Computed values

derived from AMSET without the carriers' screening of phonons (r2SCAN's bands fitted to HSE06's, with spin-orbit coupling), and from the phonons' Boltzmann equation (r2SCAN) run on monoclinic Mo2SbAs3O12 (Pm) finished: ZT_max (n-type, T = 900 K, κph scaled from 300 K) = 0.136
derived from AMSET without the carriers' screening of phonons (r2SCAN's bands fitted to HSE06's, with spin-orbit coupling), and from the phonons' Boltzmann equation (r2SCAN) run on MgHgTe2 (I-42d), temperature: 300 finished: ZT_max (n-type, T = 900 K, κph scaled from 300 K) = 0.793
derived from AMSET without the carriers' screening of phonons (r2SCAN's bands fitted to HSE06's, with spin-orbit coupling), and from the phonons' Boltzmann equation (r2SCAN+U) run on wolframite-type MgWO4 (P2/c) finished: ZT_max (n-type, T = 900 K, κph scaled from 300 K) = 0.0538
derived from AMSET without the carriers' screening of phonons (r2SCAN's bands fitted to HSE06's, with spin-orbit coupling), and from the phonons' Boltzmann equation (r2SCAN) run on hexagonal InAlO3 (P63/mmc) finished: ZT_max (n-type, T = 900 K, κph scaled from 300 K) = 0.0259